DFT results

r2SCAN gives a randomly substituted solid solution of IrAl0.233Sc0.767 in Pm-3m a mean atomic volume of 16 Å3/atom.

r2SCAN gives the (100) B6Na2O11Zn surface in C2/c (terminated by a half layer of ZnO over O) a shift of the outer Zn atoms toward the vacuum, relative to the slab midplane of -0.02 Å and a shift of the outer O atoms toward the vacuum, relative to the slab midplane of 0.17 Å.

r²SCAN with HSE06 band edges gives an O atom occupying a P lattice site (O_P) in CuP3Si2 in Cc (site 4a at 0.12 0.08 0.37) a (0/+1) defect level above the top of the valence band of 0.95 eV and a (0/+1) defect level below the bottom of the conduction band of 0.03 eV.

r2SCAN gives the (001) B2S4Sr surface in P21/c (terminated by Sr over BS) an azimuthally averaged tensile surface stress of 0.3 N/m.

r²SCAN with HSE06 band edges gives Tb on Hg's site in Ag4HgGe2S7 in Cc (remark: 4f levels left out) a (0/+1) defect level above the top of the valence band of 1.61 eV and a (0/+1) defect level below the bottom of the conduction band of 0.01 eV.

r²SCAN+rVV10 gives a self-trapped hole (STH) in ilmenite-type O3SnTi in R-3 (remark: no self-trapped carrier was found) an E_trap of 0.00 eV.

r²SCAN with HSE06 band edges predicts that a S interstitial (S_i) in SSc2Se2 in C2/m (in the growth that favours it most) (remark: further charges may be stable) has a formation energy (EF = Eg/2) of 1.62 eV.

r²SCAN+rVV10 gives Ag and Cr on each other's sites in AgCr2Te4 in Fd-3m (charge: 0) an energy required to interchange two atoms on nearby lattice sites of 1.44 eV.